DFT results

* the reaction TiF3* → TiF2* + F* on Si-terminated C54-TiSi2(111): rev-vdW-DF2 (remark: this method missed its lab check; the saddle has no imaginary mode on a rigid slab) activation barrier from the adsorbed reactant 0.59 eV
* reaction Cu(cod)* → Cu* + cod* on Al-terminated θ-CuAl2(001), cod: 1,5-cyclooctadiene: rev-vdW-DF2 (remark: this method missed its lab check; the saddle has no imaginary mode on a rigid slab; the surface itself rearranges) activation barrier from the adsorbed reactant 0.67 eV